Computed values

Task: estimate the PBE result for Si3C (R3m) (-4.5% uniaxial strain along [1-100]).
Answer: calculated band gap 0.00 eV

Q: What does rev-vdW-DF2 give for the cadmium zinc sulfide CdZnS2 (P-6m2, No. 187)?
A: The density is 3.886 g/cm³, the mean distance to the nearest neighbour is 2.367 Å, the lattice constant a is 4.038 Å, the lattice constant c is 14.64 Å and the mean distance from the Cd site to its 3 nearest neighbours is 2.402 Å.